At the HSE06 level, the (010) facet of monoclinic ordered Cd₀.₂₅Zn₀.₇₅S₀.₇₅Te₀.₂₅ (#8) (9.9-Å-thick slab) shows a conduction band minimum below the vacuum level of 3.4 eV.
According to vdW-DF-C09, the (100) facet of monoclinic BaAg₂SnS₂Se₂ (#5) (8.2-Å-thick slab) has a conduction band minimum below the vacuum level of 4.0 eV.
At the LAK level, the (010) surface of LiCN (Pnma) (9.1 Å film) shows a conduction band minimum below the vacuum level of 1.8 eV.
According to HISS+SOC, a nanosheet of monoclinic Sb₂SSeI₂ (#6) (1L) (remark: doubtful) has a conduction band minimum below the vacuum level of 4.6 eV.
At the HSE06 level, the (100) facet of monoclinic InPS₂Se₂ (#5) (8.8-Å-thick slab) shows a conduction band minimum below the vacuum level of 4.0 eV.
At the r2SCAN level, the (11-20) surface of La2NiZnO6 (R-3) (11.0 Å film) shows a conduction band minimum below the vacuum level of 5.5 eV.
At the SG4 level, the (110) facet of triclinic lutetium hafnium oxide (Lu₄Hf₃O₁₂) (#2) (7.8-Å-thick slab) shows a conduction band minimum below the vacuum level of 2.1 eV.
At the r2SCAN level, the (100) surface of ScAsS (P4/nmm) (7.3 Å film) shows a conduction band minimum below the vacuum level of 4.4 eV.
According to vdW-DF-cx, the (101) facet of tetragonal lanthanum silver fluoride (LaAgF₄) (#123) (9.9-Å-thick slab) has a conduction band minimum below the vacuum level of 3.2 eV.
According to rVV10, a nanosheet of rhombohedral bismuth gallium tin telluride (BiGaSnTe) (#160) (1L) (remark: doubtful) has a conduction band minimum below the vacuum level of 4.1 eV.
At the PBEsol level, the (10-10) surface of CdCN2 (R-3m) (6.1 Å film) shows a conduction band minimum below the vacuum level of 4.7 eV.
According to sX-LDA, the (110) facet of cubic sodium calcium phosphide (NaCaP) (#216) (19.0-Å-thick slab) has a conduction band minimum below the vacuum level of 2.7 eV.
According to BEEF-vdW, a sheet of VOF2 (Imm2) (2 layers) has a conduction band minimum below the vacuum level of 6.1 eV.
At the r2SCAN level, the (010) facet of orthorhombic Ta₃O₇F (#65) (16.0-Å-thick slab) shows a conduction band minimum below the vacuum level of 3.0 eV.
At the WC level, a slab cut parallel to the (112̄0) plane of Ga₄BP₄Sb (around 8 Å in thickness, indices relative to the ordered structure's axes, outermost P exchanged for As) shows a conduction band minimum below the vacuum level of 4.2 eV.
At the HSE06 level, the (010) facet of orthorhombic scandium indium nitride (Sc₂InN₃) (#59) (4.5-Å-thick slab) shows a conduction band minimum below the vacuum level of 1.9 eV.
At the PBEsol level, the (100) facet of orthorhombic ordered CdS₀.₅Te₀.₅ (#31) (10.9-Å-thick slab) shows a conduction band minimum below the vacuum level of 4.1 eV.
At the optPBE-vdW level, the (010) surface of Mg2TaN3 (C2/m) (9.2 Å film) shows a conduction band minimum below the vacuum level of 4.2 eV.
According to HISS, a nanosheet of monoclinic ScSb₅Se₆Te₃ (#8) (1L) (remark: doubtful) has a conduction band minimum below the vacuum level of 3.7 eV.
At the HSE06 level, the (100) surface of Ba2CoB2O6 (C2/m) (12.5 Å film) (remark: not the ground state) shows a conduction band minimum below the vacuum level of 0.7 eV.
According to HSE06, a (100) film of K2MgGeSe4 (about 12 Å thick (on the ordered crystal's own axes), with Te for the outermost Se) has a conduction band minimum below the vacuum level of 3.7 eV.
At the r2SCAN level, the (001) facet of scheelite-type KTcO₄ (9.4-Å-thick slab) shows a conduction band minimum below the vacuum level of 4.1 eV.
At the r²SCAN+rVV10 level, the (100) facet of orthorhombic ordered InAs₀.₂Sb₀.₈ (#44) (9.1-Å-thick slab) shows a conduction band minimum below the vacuum level of 3.8 eV.
According to LDA, the (112̄0) facet of rhombohedral ZnGeN₂ (#160) (4.8-Å-thick slab) has a conduction band minimum below the vacuum level of 5.3 eV.